Simulation summary

[revPBE] NiPd2Zn (P4/mmm) (remark: doubtful): largest on-site spin moment = 0.645 Bohr magnetons
[PBEsol] Fe (Fm-3m) (remark: doubtful): largest on-site spin moment = 0.420 Bohr magnetons, E − E_bcc = 57.66 meV atom⁻¹; vs expt.: Fe (γ (fcc), Fm-3m): ordered moment = 0.7 μB (for Fe, approximate, metastable γ-Fe at low temperature)
[HSE06] VSnS4 (P3m1), -1.5% biaxial strain in the (0001) plane: largest on-site spin moment = 1.286 Bohr magnetons
[HSE06] nickel bromide (NiBr₂), 2D sheet, on the lattice of NiCl2: largest on-site spin moment = 1.568 Bohr magnetons